Computed values

a (211)-oriented Zn2Zr4O surface [Fd-3m, #227] was studied in DFT-r2SCAN, where its surface energy σ equals 1.9 J m⁻².

Be4CdTe5 [I-4m2, #119] was studied in DFT-HSE06, where its calculated energy gap equals 2.5 eV.

Within the study of a defect (r²SCAN+rVV10, against HSE06's band edges), Cr at the Ga position (CrGa) in Ga2Te3 [Cc, #9] is found to have a ΔEf of the defect at midgap under optimal growth conditions for its formation of 0.94 eV and a mid-gap defect formation energy minimised over sites and allowed chemical potentials of 0.94 eV.

Ni4CaP3 [P4/mmm, #123] was studied in DFT-r2SCAN, where its formation energy equals -0.8 eV/atom.

Within DFT-r2SCAN, a (01-3)-oriented Ta8Ti7SrC16 surface [P-1, #2] is found to have a work function φ of 3.4 eV.

Y3AlN2 [P63/mmc] was studied in DFT-r2SCAN, where its atomic volume equals 18 Å3/atom.

Within r²SCAN+D4, As8Te3 [R-3m] is found to have a formation energy of 0.0 eV/atom.

Within RPBE, a (11-20)-oriented InCdAsS surface [R3m, #160] (remark: relaxed again to a volume 9% larger than its try's) is found to have a RPBE ΔE_ads(*H) of 0.61 eV.

a (0001)-oriented CuMg2Li2 surface [R-3m, #166] was studied in DFT (LDA), where its surface energy σ equals 0.8 J m⁻².

Within DFT-r2SCAN, Li2GeS3 [Cmc21, #36] is found to have a K0 of 29 GPa.

Within r²SCAN+rVV10, HgMgSe2 [P-4m2, #115] is found to have an atomic volume of 27 Å3/atom.

Within DFT-r2SCAN, AgSbN2 [I-42d] is found to have a crystal density of 6.93 g cm⁻³, an E_hull (compound itself excluded from the hull) of 636 meV per atom and a cohesive energy of 3.12 eV/atom.

Within DFT-r2SCAN, Ga2Si3O8 [P-1] is found to have a formation energy of -2.5 eV/atom.

yttrium aluminium monoclinic (Al2Y4O9) was studied in DFT-HSE06, where its calculated energy gap equals 6.0 eV.

Within DFT-r2SCAN, pilsenite (Bi4Te3) [R-3m, #166] is found to have a crystal density of 8.09 g cm⁻³, an E_hull (compound itself excluded from the hull) of -4 meV per atom, a cohesive energy of 2.47 eV/atom and a N(EF) of 0.02 per eV per atom. Measurements on it find a density of 8.45 g/cm³ (pilsenite).

a (001)-oriented CaGa(HPO4)(PO4)·2H2O surface [P21, #4] was studied in r²SCAN+rVV10, where its IP equals 7.4 eV.